Computed values

Calculations on the (010) facet of orthorhombic Zr3S (#63) (t_film = 15.0 Å) with DFT (PBEsol) yield a density of states within about 0.2 eV of the Fermi energy of 1.020 states/eV per atom.
With DFT (r2SCAN), we obtain for a slab model of the (0001) surface of Zn2PdMg4 (roughly 7 angstroms thick, using the ordered phase's crystallographic axes, outermost magnesium atoms replaced by indium) (remark: doubtful) a density of states within about 0.2 eV of the Fermi energy of 0.445 states/eV per atom.
Calculations on the (11-20) facet of trigonal SnPd3Mg2 (#164) (t_film = 11.3 Å) with AM05 yield a density of states within about 0.2 eV of the Fermi energy of 0.398 states/eV per atom.
Calculations on the (100) surface of LaPdGeP (P4/nmm) (8.3 Å film) with DFT (r2SCAN) yield a density of states within about 0.2 eV of the Fermi energy of 0.425 states/eV per atom.
With hybrid DFT (HSE06), we obtain for the (10-10) surface of Hf5MoN6 (P-62m) (9.2 Å film) a density of states within about 0.2 eV of the Fermi energy of 0.288 states/eV per atom.
With BLYP, we obtain for the (100) facet of tetragonal Ir2Ti2Ca (#139) (t_film = 4.2 Å) a density of states within about 0.2 eV of the Fermi energy of 1.164 states/eV per atom.
Calculations on tetragonal In7Ir2Ca (#139) with MS0 yield a density of states within about 0.2 eV of the Fermi energy of 0.537 states/eV per atom.
Calculations on the (100) facet of orthorhombic Rh5Ge3 (#55) (t_film = 8.1 Å) with r2SCAN+D3(BJ)-ATM yield a density of states within about 0.2 eV of the Fermi energy of 0.720 states/eV per atom.
With DFT (LDA), we obtain for an atomically thin sheet of monoclinic ZrHf4STe9 (#8) (1 monolayer) a density of states within about 0.2 eV of the Fermi energy of 0.217 states/eV per atom.
With hybrid DFT (HSE06), we obtain for the (110) surface of Co4PdNi (Amm2) (4.3 Å film) (remark: doubtful: the cells may be in different spin or electronic states, so their differences needn't come from the stated change) a density of states within about 0.2 eV of the Fermi energy of 0.169 states/eV per atom, a spin polarization around the Fermi energy of 8.01 % and a largest on-site spin moment of 2.270 Bohr magnetons.
Calculations on the (110) facet of tetragonal Al3Rh2Nb (#123) (t_film = 6.2 Å) with r2SCAN+SOC yield a density of states within about 0.2 eV of the Fermi energy of 0.668 states/eV per atom.
Calculations on the (100) facet of tetragonal Ni2ZrSi2 (#139) (t_film = 11.2 Å) with mBEEF yield a density of states within about 0.2 eV of the Fermi energy of 0.701 states/eV per atom.